Formula & Space group & Theory & Density of states within about 0.4 eV of the Fermi level [states/eV per atom] \\
\hline
Lu$_{2}$Ni$_{3}$Si$_{5}$ & Ibam & PBE & 0.276 \\